Simulation summary

Q: What does r2SCAN meta-GGA give for Al2CF2 (P-3m1, trigonal)?
A: The density is 3.243 g/cm³, the mean distance to the nearest neighbour is 2.037 Å, the lattice constant a is 2.981 Å, the lattice constant c is 6.918 Å and the mean distance from the Al site to its 7 nearest neighbours is 2.136 Å.

Q: What does r2SCAN meta-GGA give for NbW3Ru2C3 (P3m1)?
A: The density is 12.99 g/cm³, the mean distance to the nearest neighbour is 2.096 Å, the lattice constant a is 3.094 Å, the lattice constant c is 13.60 Å and the mean distance from the Ru site to its 3 nearest neighbours is 2.044 Å.

Q: What does r2SCAN meta-GGA give for WTeO6 (R-3, rhombohedral)?
A: The density is 6.954 g/cm³, the mean distance to the nearest neighbour is 1.899 Å, the lattice constant a is 5.070 Å, the lattice constant c is 13.11 Å and the mean distance from the W site to its 6 nearest neighbours is 1.899 Å.

Q: What does r2SCAN meta-GGA give for PbTe2 (I4/mcm, tetragonal)?
A: The density is 7.570 g/cm³, the mean distance to the nearest neighbour is 2.990 Å, the lattice constant a is 7.051 Å, the lattice constant c is 8.162 Å and the mean distance from the Te site to its first shell of neighbours is 2.783 Å.

Task: estimate the r2SCAN meta-GGA result for Mg2SnTl2Te4 (C2/m, monoclinic).
Answer: density 5.891 g/cm³, mean distance to the nearest neighbour 2.988 Å, lattice constant a 16.91 Å, lattice constant b 4.538 Å, lattice constant c 8.459 Å and β of the conventional cell 109.4 °

Q: What does r2SCAN meta-GGA give for Ag2RhMg3 (P4/mmm, tetragonal)?
A: The density is 6.404 g/cm³, the mean distance to the nearest neighbour is 2.771 Å, the lattice constant a is 3.153 Å, the lattice constant c is 10.21 Å and the mean distance from the Rh site to its 8 nearest neighbours is 2.668 Å.

Task: estimate the r2SCAN meta-GGA result for ZnC4H4S4 (C2, monoclinic).
Answer: density 1.873 g/cm³, mean distance to the nearest neighbour 1.433 Å, lattice constant a 8.941 Å, lattice constant b 7.390 Å, lattice constant c 7.484 Å and β of the conventional cell 118.2 °

Q: What does r²SCAN+D3(BJ) give for SnCl3 (C2/m, monoclinic) (pressurized to 6 GPa) (remark: doubtful: the cells may differ in a second way, such as a distortion that only some of them made, so their differences needn't come from the stated change)?
A: The density is 3.999 g/cm³, the mean distance to the nearest neighbour is 2.346 Å, the shortest distance from Cl to its first shell of neighbours is 2.312 Å, the longest distance from Cl to its first shell of neighbours is 2.448 Å and the change in volume is -31.90 %.

Task: estimate the r2SCAN meta-GGA result for Al3In2CuY3 (P-62m, hexagonal).
Answer: density 5.440 g/cm³, mean distance to the nearest neighbour 2.796 Å, lattice constant a 7.206 Å, lattice constant c 4.349 Å and mean distance from the In site to its 9 nearest neighbours 3.025 Å

Q: What does r2SCAN meta-GGA give for Ta2NbC3 (Immm)?
A: The density is 12.18 g/cm³, the mean distance to the nearest neighbour is 2.226 Å, the lattice constant a is 3.158 Å, the lattice constant b is 4.470 Å, the lattice constant c is 9.484 Å and the mean distance from the Nb site to its 6 nearest neighbours is 2.248 Å.

Task: estimate the r2SCAN meta-GGA result for TlGeP (P3m1, trigonal).
Answer: density 6.551 g/cm³, mean distance to the nearest neighbour 2.493 Å, lattice constant a 4.178 Å, lattice constant c 10.33 Å and mean distance from the Tl site to its 4 nearest neighbours 2.610 Å

Q: What does r2SCAN meta-GGA give for CoNbSi2 (P4/nmm, tetragonal)?
A: The density is 6.338 g/cm³, the mean distance to the nearest neighbour is 2.428 Å, the lattice constant a is 3.581 Å, the lattice constant c is 8.500 Å and the mean distance from the Co site to its 8 nearest neighbours is 2.390 Å.

Q: What does r2SCAN meta-GGA give for tin(IV) selenide (P21, monoclinic)?
A: The density is 4.520 g/cm³, the mean distance to the nearest neighbour is 2.551 Å, the lattice constant a is 6.337 Å, the lattice constant b is 10.93 Å, the lattice constant c is 6.633 Å and the β of the conventional cell is 117.8 °.
Experimentally, SnSe2 (trigonal, P-3m1) has a density of 6.01 g/cm³.

Q: What does r2SCAN meta-GGA give for Sn2OFI (Cmme)?
A: The density is 5.926 g/cm³, the mean distance to the nearest neighbour is 2.540 Å, the lattice constant a is 5.770 Å, the lattice constant b is 13.35 Å, the lattice constant c is 5.809 Å and the mean distance from I to its 6 nearest neighbours is 3.521 Å.

Task: estimate the r2SCAN meta-GGA result for SnZnAg2Se3S (Cm, monoclinic).
Answer: density 5.465 g/cm³, mean distance to the nearest neighbour 2.453 Å, lattice constant a 7.999 Å, lattice constant b 8.117 Å, lattice constant c 7.427 Å and β of the conventional cell 122.6 °

Q: What does r2SCAN meta-GGA give for PtSrP (P-6m2, hexagonal)?
A: The density is 7.897 g/cm³, the mean distance to the nearest neighbour is 2.670 Å, the lattice constant a is 4.099 Å, the lattice constant c is 4.532 Å and the mean distance from the Pt site to its 3 nearest neighbours is 2.367 Å.

Task: estimate the r2SCAN meta-GGA result for Sc6As2PS3 (C2/m, monoclinic).
Answer: density 4.010 g/cm³, mean distance to the nearest neighbour 2.630 Å, lattice constant a 6.522 Å, lattice constant b 11.30 Å, lattice constant c 6.518 Å and β of the conventional cell 109.5 °

Q: What does r²SCAN+rVV10 give for silver monofluoride (I4/mmm, tetragonal)?
A: The density is 7.015 g/cm³, the mean distance to the nearest neighbour is 2.365 Å, the lattice constant a is 3.341 Å, the lattice constant c is 10.76 Å and the mean distance from the Ag site to its first shell of neighbours is 2.365 Å.
When AgF (rock salt (B1), Fm-3m) is measured, the density is 7.076 g/cm³.

Task: estimate the r2SCAN meta-GGA result for Ni5CuLi2 (I4/mmm, tetragonal).
Answer: density 7.218 g/cm³, mean distance to the nearest neighbour 2.457 Å, lattice constant a 4.913 Å, lattice constant c 7.070 Å, mean distance from Cu to its 12 nearest neighbours 2.471 Å and mean distance from Ni to its 12 nearest neighbours 2.471 Å

Q: What does r²SCAN+D3(BJ) give for Ti4Nb4SeS3 (I4mm)?
A: The density is 6.025 g/cm³, the mean distance to the nearest neighbour is 2.539 Å, the lattice constant a is 4.688 Å, the lattice constant c is 18.52 Å, the mean distance from Se to its 5 nearest neighbours is 2.610 Å and the mean distance from S to its 5 nearest neighbours is 2.501 Å.

Task: estimate the r²SCAN+D3(BJ) result for magnesium metasilicate (Pmma, orthorhombic).
Answer: density 3.102 g/cm³, mean distance to the nearest neighbour 1.688 Å, lattice constant a 8.395 Å, lattice constant b 2.854 Å, lattice constant c 4.485 Å and shortest distance from Mg to another atom 1.945 Å
Experiment gives MgSiO3 (enstatite (orthorhombic), Pbca) a density of 3.18 g/cm³ (293 K).

Task: estimate the r2SCAN meta-GGA result for Y2H2O2SeS (Pm, monoclinic).
Answer: density 3.707 g/cm³, mean distance to the nearest neighbour 1.632 Å, lattice constant a 6.106 Å, lattice constant b 3.861 Å, lattice constant c 6.556 Å and β of the conventional cell 110.6 °

Task: estimate the r2SCAN meta-GGA result for Hg3BeMg2Te6 (P3m1, trigonal).
Answer: density 6.005 g/cm³, mean distance to the nearest neighbour 2.730 Å, lattice constant a 4.519 Å, lattice constant c 22.29 Å and mean distance from the Hg site to its 4 nearest neighbours 2.817 Å

Task: estimate the r2SCAN meta-GGA result for Cu7Ge (Fm-3m, cubic).
Answer: density 9.048 g/cm³, mean distance to the nearest neighbour 2.561 Å, lattice constant a 7.242 Å and mean distance from the Ge site to its 12 nearest neighbours 2.561 Å